## ZnScRhO4 [Imma], at 600 K
r2SCAN meta-GGA results
a-axis lattice thermal conductivity of a single 100 nm grain: 7.6 W/m-K
intragranular κ_lat along the b axis (grain size 100 nm): 7.5 W/m-K
lattice thermal conductivity along the c axis within a single 100 nm grain: 5.2 W/m-K

## BaRu2O6 [P-31m], at 600 K
r2SCAN meta-GGA results
a-axis lattice thermal conductivity of a single 100 nm grain: 3.5 W/m-K
intragranular κ_lat along the b axis (grain size 100 nm): 3.5 W/m-K
lattice thermal conductivity along the c axis within a single 100 nm grain: 1.3 W/m-K

## In2O(PO4) [P-1], at 600 K
r2SCAN meta-GGA results
a-axis lattice thermal conductivity of a single 100 nm grain: 1.8 W/m-K
intragranular κ_lat along the b axis (grain size 100 nm): 2.0 W/m-K
lattice thermal conductivity along the c axis within a single 100 nm grain: 1.4 W/m-K

## Fe3Al2Si3 [P-1], at 600 K
r2SCAN meta-GGA results
a-axis lattice thermal conductivity of a single 100 nm grain: 4.3 W/m-K
intragranular κ_lat along the b axis (grain size 100 nm): 4.7 W/m-K
lattice thermal conductivity along the c axis within a single 100 nm grain: 4.1 W/m-K

## Ba3Se2S [P-3m1], at 300 K
r2SCAN+rVV10 results
a-axis lattice thermal conductivity of a single 100 nm grain: 3.8 W/m-K
intragranular κ_lat along the b axis (grain size 100 nm): 3.8 W/m-K
lattice thermal conductivity along the c axis within a single 100 nm grain: 3.5 W/m-K

## V(SeO3)2 [P21/c], at 300 K
r2SCAN+U results
a-axis lattice thermal conductivity of a single 100 nm grain: 4.4 W/m-K
intragranular κ_lat along the b axis (grain size 100 nm): 2.2 W/m-K
lattice thermal conductivity along the c axis within a single 100 nm grain: 3.3 W/m-K

## La3UO6Cl3 [P63/m], at 600 K
r2SCAN meta-GGA results
a-axis lattice thermal conductivity of a single 100 nm grain: 0.72 W/m-K
intragranular κ_lat along the b axis (grain size 100 nm): 0.72 W/m-K
lattice thermal conductivity along the c axis within a single 100 nm grain: 1.6 W/m-K

## Sr2Cu(AsO4)2 [C2/m], at 300 K
r2SCAN meta-GGA results
a-axis lattice thermal conductivity of a single 100 nm grain: 1.5 W/m-K
intragranular κ_lat along the b axis (grain size 100 nm): 1.9 W/m-K
lattice thermal conductivity along the c axis within a single 100 nm grain: 1.3 W/m-K